Hg2MnTeO6 (Pn-3) by a learned potential, harmonic, on a structure that the potential relaxed and DFT didn't => MLIP-predicted lowest ω_opt(Γ) (< 0 if imaginary) -106 cm-1, ω_max(Γ) (MLIP, no LO-TO splitting) 717 cm-1, MLIP-predicted frequency of the softest cell-doubling mode (negative for an unstable mode) -129 cm-1, wavenumber of the largest imaginary mode from a machine-learned force field (written as negative, 0 if absent) -129 cm-1, upper limit of the phonon spectrum predicted by an ML potential 720 cm-1
orthorhombic Ti₆CuAgN₂ (Pmmn, No. 59) by PET-MAD, harmonic (on a structure that the potential relaxed and DFT didn't) => MLIP-predicted lowest ω_opt(Γ) (< 0 if imaginary) 71 cm-1, ω_max(Γ) (MLIP, no LO-TO splitting) 599 cm-1, MLIP-predicted frequency of the softest cell-doubling mode (negative for an unstable mode) 43 cm-1, wavenumber of the largest imaginary mode from a machine-learned force field (written as negative, 0 if absent) 0 cm-1, upper limit of the phonon spectrum predicted by an ML potential 599 cm-1, first moment of the normalised phonon DOS from a machine-learned potential 275 cm-1
rhombohedral Cr₂O₃ (R3̄, No. 148) by PET-OMat, harmonic (on a structure that the potential relaxed and DFT didn't) => MLIP-predicted lowest ω_opt(Γ) (< 0 if imaginary) 167 cm-1, ω_max(Γ) (MLIP, no LO-TO splitting) 674 cm-1, MLIP-predicted frequency of the softest cell-doubling mode (negative for an unstable mode) 114 cm-1, wavenumber of the largest imaginary mode from a machine-learned force field (written as negative, 0 if absent) 0 cm-1, upper limit of the phonon spectrum predicted by an ML potential 683 cm-1, first moment of the normalised phonon DOS from a machine-learned potential 392 cm-1
trigonal CsCr₃O₈ (P3̄m1, No. 164) by PET-OMat, harmonic, on a structure that the potential relaxed and DFT didn't => MLIP-predicted lowest ω_opt(Γ) (< 0 if imaginary) -98 cm-1, ω_max(Γ) (MLIP, no LO-TO splitting) 988 cm-1, MLIP-predicted frequency of the softest cell-doubling mode (negative for an unstable mode) -98 cm-1, wavenumber of the largest imaginary mode from a machine-learned force field (written as negative, 0 if absent) -98 cm-1, upper limit of the phonon spectrum predicted by an ML potential 1007 cm-1